First-principles data

1. O at the Σ9 (114)[1-10] symmetric tilt grain boundary in bcc W, interstitial, 4.69 solute atoms per nm²: PBEsol + spin-orbit coupling + Landauer transport (remark: the same calculation in r2SCAN missed its lab check on pure metals' clean boundaries; the solute changed the boundary's structure; the functionals differ widely on the added resistance; may not be converged) RA_doped − RA_clean -0.020 fΩ m², resistance-area product 1.58 fΩ m², mean electron reflectivity 56.0 %, Landauer G/A 0.3548 ×10¹⁵ S/m²